Formula; Space group; System; Theory; Result
AsTaCl8; P2; -; DFT (PBE); mean electron effective mass 1.95 m_e
Ge2SSe; -; two-dimensional crystal, under an in-plane biaxial strain of +4.8%; WC; ionization energy 5.19 eV